Calculated properties

r²SCAN gives migration of the N interstitial in RuO2 (ruthenium oxide) (P42/mnm) (N on the O site with that atom kicked out in the ground state, at the highest saddle point for 3D diffusion, where N has 2 O and 2 Ru neighbors) (remark: run without spin, though r2SCAN would give the crystal moments) a lower vibrational energy ħω of N perpendicular to the migration path (host atoms fixed) of 59 meV and a higher vibrational energy ħω of N perpendicular to the migration path (host atoms fixed) of 81 meV. r²SCAN gives N migration by the interstitial mechanism in Re (P63/mmc) (at the highest saddle for diffusion in three dimensions, N next to 4 Re) a lower vibrational energy ħω of N perpendicular to the migration path (host atoms fixed) of 63 meV and a higher vibrational energy ħω of N perpendicular to the migration path (host atoms fixed) of 113 meV.